At the r2SCAN0 level, Ag₃ScIn₂Te₆ (C2) shows a computed lowest direct bandgap of 2.188 eV.

At the GW (G0W0 from PBEsol) level, Ca₂TlInBr₅Cl (P1) shows a computed lowest direct bandgap of 5.276 eV.

At the QSGW level, B₂NP (R3m) shows a computed lowest direct bandgap of 2.719 eV.

According to HSE, Cs2CaH2F2 (I4/mmm) (at 2 GPa) has a computed lowest direct bandgap of 4.578 eV.